Calculated properties

We ran PBEsol on Ti at the coincidence-site-lattice (CSL) interface of Cu(111) and trigonal Ta2N(0001) with Ta termination (one solute atom per 0.72 nm², matched at 13:9 surface cells, rotated by 13.9°, Ta2N strained by -1.2% and -1.2%) (remark: the same calculation in r2SCAN missed its lab check; an idealized interface, with no sites tried inside the Ta2N; the conductor would break within itself first) and found that its Δ(2γ_int) per solute atom in the Rice-Wang model, solute on the Cu fracture surface (negative = embrittling) is 0.14 eV.
We ran r2SCAN ΔSCF on r2SCAN+rVV10 geometries on a surface Ga atom (bonded to 4 O, and to O of the adsorbate; 2.2 Å below the adsorbate-free surface's top heavy atom) beside intact adsorbed RuO4 on bare amorphous InGaZnO4 (coverage 0.86 per nm²) (remark: its lab check passed, but had no case like this; one small patch, and a learned potential made the glass) and found that its Ga 2p3/2 binding energy shift relative to the substrate peak is 0.57 eV, its initial-state contribution to the Ga 2p3/2 core-level shift relative to the substrate peak is 0.37 eV and its final-state relaxation term in BE(Ga 2p3/2) − BE(substrate Ga 2p3/2) is 0.20 eV.
When polar orthorhombic (Pca21) HfO2 ((101) film at 0% biaxial strain, uniform polarization reversal with oxygen crossing the cation planes, through Pbcm) is calculated with r2SCAN+rVV10 (remark: not checked against measurements), the polarisation switching barrier is 173.2 meV per formula unit, the P_s along c (ΔP/2) is 68.1 μC cm⁻² and the spontaneous polarization in the film thickness direction is 49.0 μC cm⁻².
We ran r2SCAN on a vacancy of Ga in β-Ga2O3 (C2/m) (on the Ga site with 4 O neighbours at a mean 1.84 Å, net spin 1 μB at charge -2 and 0 μB at charge -3, in a metastable form at charge -3) (remark: one charge is never the lowest (negative U); the host also self-traps holes; such barriers missed their lab check, and real ones can be far lower) and found that its Marcus-theory energy barrier to hole capture, initial charge -3 is 0.06 eV.